Formula	Symmetry	System	Theory	Remark	Result
Sr₂CaIn₂As₄	P-1, no. 2	point defect Oᵢ×, 36-atom cell, from the pure elements	DFT-LDA	doubtful: it includes the strain energy of another functional's geometry	defect formation energy -2.74 eV
SrTeO4	C2/c	(001) surface, 8.2 Å film	N12	-	calculated VBM–CBM gap 1.43 eV
Ti2PtAl3	P63/mmc	(10-10) surface, 4.5 Å film	DFT (r2SCAN)	-	magnetization M 0.37 μB per atom
Zr₂AlSi₂(100)	Immm, no. 71	5.8 Å film	hybrid DFT (HSE06)	-	calculated VBM–CBM gap 0.00 eV
NbMoS₃Se	-	point defect As_Se in a sheet, 1 in 6	r2SCAN+SOC	doubtful	work function φ 5.88 eV
Sr₄Cu₂Al₃(110)	C2/m, no. 12	11.7 Å film	DFT (r2SCAN)	-	work function φ 2.44 eV
K2PbSnAs2	P3m1	-	r2SCAN+rVV10+SOC	-	harmonic mean of the directional hole effective masses 0.280 m0
Na₂SrSnCl₆	R3, no. 146	point defect Sr_Na× (site 1 of 2), 30-atom cell, from the pure elements	DFT (r2SCAN)	-	defect formation energy -0.85 eV
Sn₄AsTe₇	P-3m1, no. 164	point defect S_Te (site 4 of 4), 1 in 21	rVV10	-	average DOS within approximately ±0.4 eV of the Fermi level 0.493 states/eV per atom
CsRbMgMnF₆	Pmmm, no. 47	-	PBEsol+U	doubtful	harmonic mean of the directional hole effective masses 1.775 m0
ZrNiAl(10-10)	P-62m, no. 189	5.9 Å film	DFT (r2SCAN)	-	work function φ 3.60 eV
VCoSi	Pnma	-	TPSS	-	calculated VBM–CBM gap 0.00 eV
SrNiSi₂(11-20)	R3m, no. 160	3.9 Å film	PET-OMat-S (machine-learned potential)	-	E_surf 0.87 J m-2
Ni₅AlSe₂	I4/mmm, no. 139	-	rVV10	-	average DOS within approximately ±0.2 eV of the Fermi level 0.577 states/eV per atom; modulus of rigidity (Hill average) 34.11 GPa; VRH-averaged elastic modulus E 86.31 GPa; C11 149.0 GPa; C12 47.38 GPa; C13 35.34 GPa
ordered GaSe₀.₇₅S₀.₂₅	Cm, no. 8	2D slab, 2 layers	HSE06@PBE	-	calculated VBM–CBM gap 2.48 eV
Pt₉InSn₂	P4/mmm, no. 123	-	SCAN+rVV10	-	average DOS within approximately ±0.4 eV of the Fermi level 0.411 states/eV per atom
TiW₃	Fm-3m, no. 225	-	r2SCAN+SOC	-	average DOS within approximately ±0.2 eV of the Fermi level 0.793 states/eV per atom; mean magnitude of the group velocity on the Fermi surface 5.567 10⁵ m/s
CoPSe	P213	-	DFT (r2SCAN)	-	cell parameter a 5.583 Å
MgZn₆S₃Te₄	Cm, no. 8	point defect P_Te (site 3 of 4), 1 in 12	DFT (r2SCAN)	-	cell parameter a 17.99 Å; unit-cell parameter b 4.065 Å; c 10.11 Å; average nearest-neighbor distance at the 4-coordinate dopant site 2.317 Å; ΔV/V (per-atom volumes) -1.855 %
Ni₈AgCu₄Sn₃	Pmmm, no. 47	point defect Ge_Sn (site 1 of 2), 1 in 6	DFT (r2SCAN)	-	average DOS within approximately ±0.4 eV of the Fermi level 0.454 states/eV per atom
CoAg₃Zn₄	P4/mmm, no. 123	-	DFT (PBEsol)	-	average DOS within approximately ±0.2 eV of the Fermi level 0.333 states/eV per atom; modulus of rigidity (Hill average) 45.66 GPa; VRH-averaged elastic modulus E 122.1 GPa; C11 188.1 GPa; C12 84.21 GPa; C13 110.9 GPa
LaN₂	I4/mmm, no. 139	point defect C_N, 2.5% C	DFT (r2SCAN)	-	cell parameter a 3.743 Å; c 6.253 Å; mean nearest-neighbor distance dNN of the dopant site 1.210 Å; ΔV/V (per-atom volumes) 0.941 %
KMnCl₃	I4/mcm, no. 140	point defect O_Cl (2-fold site), 1 in 24	PBEsol+DMFT	-	largest long-lived d-shell local moment in the paramagnetic state 4.861 μB; maximum equal-time d-shell moment 4.875 μB
γ-TaNO(001)	-	12.8 Å film	SevenNet-l3i5 (machine-learned potential)	-	E_surf 1.09 J m-2